We ran r2SCAN meta-GGA on TcNbBaO7 (#148) and found that its theoretical density is 4.73 g/cm³, its E_hull (compound itself excluded from the hull) is 31 meV/atom and its cohesion energy is 5.92 eV/atom.
When Hg10Zn6MoO18B (#1) is calculated with r2SCAN meta-GGA, the theoretical density is 7.86 g/cm³, the E_hull (compound itself excluded from the hull) is 156 meV/atom and the cohesion energy is 3.11 eV/atom.
When InGeSe (#166) is calculated with r²SCAN+rVV10, the theoretical density is 5.42 g/cm³, the E_hull (compound itself excluded from the hull) is 6 meV/atom and the cohesion energy is 3.56 eV/atom.
We ran r2SCAN meta-GGA on aluminium tetraoxycarbide (#36) and found that its theoretical density is 2.74 g/cm³, its E_hull (compound itself excluded from the hull) is 37 meV/atom and its cohesion energy is 6.18 eV/atom.
When PdBaS (#139) is calculated with r2SCAN meta-GGA, the theoretical density is 5.29 g/cm³, the E_hull (compound itself excluded from the hull) is 276 meV/atom and the cohesion energy is 4.37 eV/atom.
We ran r2SCAN meta-GGA on Ce2Sr6O9 (#63) and found that its theoretical density is 5.44 g/cm³, its E_hull (compound itself excluded from the hull) is 28 meV/atom and its cohesion energy is 5.75 eV/atom.
We ran r²SCAN+rVV10 on Mg25Cs2H52 (#121) and found that its theoretical density is 1.78 g/cm³, its E_hull (compound itself excluded from the hull) is 22 meV/atom and its cohesion energy is 2.40 eV/atom.
When BaAcAgTe3 (Pnma) is calculated with r²SCAN+rVV10, the theoretical density is 6.60 g/cm³, the E_hull (compound itself excluded from the hull) is -13 meV/atom and the cohesion energy is 4.35 eV/atom.
When Ga6SbIO14F2 (C2/m) is calculated with optB86b-vdW, the theoretical density is 5.99 g/cm³ and the E_hull (compound itself excluded from the hull) is 14 meV/atom.
When Li2CrO4 (phenacite structure, R-3) is measured, the density is 2.426 g/cm³. We ran r2SCAN meta-GGA on Li2CrO4 (Fd-3m) and found that its theoretical density is 3.18 g/cm³, its E_hull (compound itself excluded from the hull) is 23 meV/atom and its cohesion energy is 4.69 eV/atom.
When Mg7TmB16 (#191) is calculated with r2SCAN meta-GGA, the theoretical density is 3.60 g/cm³, the E_hull (compound itself excluded from the hull) is 21 meV/atom and the density of states at the Fermi level is 0.20 per eV per atom.
We ran r2SCAN meta-GGA on MnLu2Si4 (#38) and found that its theoretical density is 7.12 g/cm³, its E_hull (compound itself excluded from the hull) is 97 meV/atom, its cohesion energy is 4.86 eV/atom and its density of states at the Fermi level is 0.35 per eV per atom.
We ran r2SCAN meta-GGA on Cd12Mg17 (#217) and found that its theoretical density is 4.57 g/cm³, its cohesion energy is 1.45 eV/atom and its density of states at the Fermi level is 0.301 per eV per atom.
When Ti2Al6Mg6SrO20 (#148) is calculated with r²SCAN+U, the theoretical density is 3.92 g/cm³ and the E_hull (compound itself excluded from the hull) is 94 meV/atom.
We ran r2SCAN meta-GGA on Au5Ag6Pt19B4 (#8) and found that its theoretical density is 17.45 g/cm³, its E_hull (compound itself excluded from the hull) is 34 meV/atom, its cohesion energy is 5.04 eV/atom and its density of states at the Fermi level is 0.36 per eV per atom.
We ran r²SCAN+rVV10 on Lu6Bi9MgTe24 (R3m) and found that its theoretical density is 7.35 g/cm³, its E_hull (compound itself excluded from the hull) is 51 meV/atom, its cohesion energy is 3.54 eV/atom and its density of states at the Fermi level is 0.23 per eV per atom.
We ran vdW-DF3-opt2 on ZrBa2Se2S2 (#139) and found that its theoretical density is 4.86 g/cm³ and its E_hull (compound itself excluded from the hull) is -21 meV/atom.
When NiYSi3 (#65) is calculated with r2SCAN meta-GGA, the theoretical density is 4.74 g/cm³, the E_hull (compound itself excluded from the hull) is -12 meV/atom, the cohesion energy is 5.26 eV/atom and the density of states at the Fermi level is 0.25 per eV per atom.
When Nb5TaK6O18 (#25) is calculated with r2SCAN meta-GGA, the theoretical density is 5.00 g/cm³, the E_hull (compound itself excluded from the hull) is 2 meV/atom and the cohesion energy is 6.01 eV/atom.
We ran r²SCAN+rVV10 on Sn7Ag4Se16 (#166) and found that its theoretical density is 6.08 g/cm³, its E_hull (compound itself excluded from the hull) is 27 meV/atom and its cohesion energy is 3.32 eV/atom.
When CsW2O6 (R3m) (no spin) is calculated with r2SCAN meta-GGA, the theoretical density is 7.19 g/cm³, the cohesion energy is 6.08 eV/atom and the density of states at the Fermi level is 0.584 per eV per atom.
When Al2MgGeAs4 (#82) is calculated with r²SCAN+rVV10, the theoretical density is 3.98 g/cm³, the E_hull (compound itself excluded from the hull) is 34 meV/atom and the cohesion energy is 3.65 eV/atom.
When KCu3Ni3ScP8O28 (#1) is calculated with r²SCAN+U, the theoretical density is 3.90 g/cm³.
When KBa7Sr7GdO32 (#1) is calculated with r2SCAN meta-GGA, the theoretical density is 5.09 g/cm³, the E_hull (compound itself excluded from the hull) is 45 meV/atom and the cohesion energy is 4.60 eV/atom.
When Hg2Hf3N2 (#166) is calculated with r2SCAN meta-GGA, the theoretical density is 14.50 g/cm³, the cohesion energy is 5.33 eV/atom and the density of states at the Fermi level is 0.426 per eV per atom.
We ran r2SCAN meta-GGA on CuBe (Pm-3m) and found that its theoretical density is 6.31 g/cm³, its E_hull (compound itself excluded from the hull) is -2 meV/atom, its cohesion energy is 3.96 eV/atom and its density of states at the Fermi level is 0.23 per eV per atom.
When ZrScMgN3 (#12) is calculated with r2SCAN meta-GGA, the theoretical density is 4.90 g/cm³, the E_hull (compound itself excluded from the hull) is 6 meV/atom and the cohesion energy is 6.09 eV/atom.
We ran r2SCAN meta-GGA on W2PtN3 (#187) and found that its theoretical density is 15.19 g/cm³, its E_hull (compound itself excluded from the hull) is 41 meV/atom, its cohesion energy is 6.43 eV/atom and its density of states at the Fermi level is 0.25 per eV per atom.
When Sn2ClF5 (#1) is calculated with optB86b-vdW, the theoretical density is 4.40 g/cm³ and the E_hull (compound itself excluded from the hull) is 13 meV/atom.
We ran r2SCAN meta-GGA on ZrLa2CaO6 (#4) and found that its theoretical density is 5.58 g/cm³, its E_hull (compound itself excluded from the hull) is 62 meV/atom and its cohesion energy is 6.86 eV/atom.
When InNa5O4 (#59) is calculated with r2SCAN meta-GGA, the theoretical density is 3.21 g/cm³, the E_hull (compound itself excluded from the hull) is 6 meV/atom and the cohesion energy is 3.48 eV/atom.
We ran r2SCAN meta-GGA on ordered Ge0.5Si0.5 (#166) and found that its theoretical density is 3.91 g/cm³, its E_hull (compound itself excluded from the hull) is 14 meV/atom and its cohesion energy is 4.26 eV/atom.